Task: estimate the r²SCAN+D4 result for S8O (space group Pca21).
Answer: bulk modulus 10 GPa